Calculations on CrGeAl2 (I4/mmm, No. 139) (at 20 GPa) with DFT (PBEsol) yield a lattice constant a of 3.584 Å, a lattice constant c of 7.785 Å, a density of 5.931 g/cm³, a mean distance to the nearest neighbour of 2.534 Å, a shortest distance from Al to its first shell of neighbours of 2.534 Å and a longest distance from Al to its first shell of neighbours of 2.646 Å. With mBEEF, we obtain for Nb2Co7 (C2/m, No. 12) (at 15 GPa) a density of states within about 0.2 eV of the Fermi level of 1.031 states/eV per atom, a spin polarisation near the Fermi level of -48.95 % and a largest spin moment on one atom of 1.285 μB. Calculations on Ag2In2GaSn3 (C222) with PBEsol+D3(BJ) (remark: doubtful) yield a density of states within about 0.2 eV of the Fermi level of 0.347 states/eV per atom. Calculations on Fe6CSi2 (P-62m, No. 189) (no spin) with hybrid DFT (HSE06) yield a density of states within about 0.2 eV of the Fermi level of 0.631 states/eV per atom and an energy relative to the ferromagnetic start of 1302 meV per Fe atom. With DFT-LDA, we obtain for TaNi3 (P63/mmc, No. 194) a density of states within about 0.2 eV of the Fermi level of 0.508 states/eV per atom. Calculations on C8H4P2 (P21/c) with DFT (r2SCAN) yield a hole mass (harmonic mean over directions) of 1.607 m_e. With hybrid DFT (HSE06), we obtain for ordered CrGaSe0.5S2.5 (Cm, No. 8) (spins ferromagnetic) a largest spin moment on one atom of 3.097 μB. With DFT-LDA, we obtain for Ti2CoPt2CuAl2 (P-4m2, No. 115) (+4.5% shear strain between [001] and [100]) (remark: not the ground state) a density of states within about 0.2 eV of the Fermi level of 0.724 states/eV per atom, a spin polarisation near the Fermi level of -18.05 % and a largest spin moment on one atom of 1.008 μB. Calculations on TaRuCoNi (Pmmm, No. 47) with hybrid DFT (HSE06) (remark: doubtful: it includes the strain energy of another functional's geometry) yield a formation energy of -0.3 eV per atom. With PET-OMAD-S (machine-learned potential), we obtain for Ba2PbBr3I3 (P3, No. 143) a bulk modulus of 30 GPa. With DFT (PBEsol), we obtain for Zr2RuPt3Si4 (P-4m2, No. 115) (at 15 GPa) a volume of 15 Å³ per atom. With hybrid DFT (HSE06), we obtain for ZnSnP14 (Pnma, No. 62) (-3% uniaxial strain along [010]) (remark: doubtful) an energy relative to the unstrained cell of 11.32 meV/atom.